{"compound": "clean Ru(0001)", "system": "tris(acetylacetonato)ruthenium adsorbed on a full inhibitor layer of butanethiol (bound by BuSH → C4H9S* + ½ H2; 5.7 per nm²), 1.57 nm² cell", "method": "transition-state theory on rev-vdW-DF2//r²SCAN+rVV10", "remark": "not checked against measurements; with estimated vibrations", "log10 of the molecular desorption rate constant in s⁻¹ at 150 °C": 12.6}
{"compound": "amorphous SiO2 film surface with an areal OH density of 4.1/nm²", "system": "(1,3-cyclohexadiene)(methylcyclopentadienyl)iridium adsorbed on a full inhibitor layer of (dimethylamino)trimethylsilane (bound by SiMe3(NMe2) + H* → SiC3H9* + C2H7N; 2.8 per nm²), 1.45 nm² cell", "method": "transition-state theory on r²SCAN+rVV10", "remark": "not checked against measurements; one patch of a glass that a learned potential made; the slab has a lower form; with estimated vibrations", "log10 of the molecular desorption rate constant in s⁻¹ at 150 °C": 12.1}
{"compound": "clean TiN(100) surface", "system": "(ethylcyclopentadienyl)(pyrrolyl)ruthenium adsorbed on a full inhibitor layer of acetylacetone (enol) (bound by Hacac → C5H7O2* + ½ H2; 3.4 per nm²), 1.78 nm² cell", "method": "transition-state theory on optB88-vdW//r²SCAN+rVV10", "remark": "not checked against measurements; its electronic state is in doubt; with estimated vibrations", "log10 of the molecular desorption rate constant in s⁻¹ at 150 °C": 10.6, "log10 of the molecular desorption rate constant in s⁻¹ at 250 °C": 12.0, "log10 of the molecular desorption rate constant in s⁻¹ at 350 °C": 13.0}
{"compound": "bare Cu(100)", "system": "tricarbonyl(trimethylenemethane)ruthenium adsorbed on a full inhibitor layer of aniline (bound by aniline → C6H6N* + ½ H2; 3.9 per nm²), less one molecule per cell,, 1.01 nm² cell", "method": "transition-state theory on rev-vdW-DF2//r²SCAN+rVV10", "remark": "not checked against measurements; with estimated vibrations", "log10 of the molecular desorption rate constant in s⁻¹ at 150 °C": 12.0}
{"compound": "amorphous HfO2 film surface with an areal OH density of 6.7/nm²", "system": "tetrakis(dimethylamido)hafnium adsorbed on a full inhibitor layer of benzoic acid (bound by PhCOOH + OH* → C7H5O2* + H2O; 5.0 per nm²), 1.19 nm² cell", "method": "transition-state theory on rev-vdW-DF2//r²SCAN+rVV10", "remark": "not checked against measurements; one patch of a glass that a learned potential made; with estimated vibrations", "log10 of the molecular desorption rate constant in s⁻¹ at 150 °C": 12.6}